formula & symmetry & functional & remark & energy of mixing from Mg2RhAl3 and Mg2RhIn3 in the R-3m structure [meV/atom] \\
\hline
InAl$_2$RhMg$_2$ & C2/m & PET-MAD-S 1.6 (machine-learned potential) & doubtful: the cell and its end members may not have kept one structure & 18.20 \\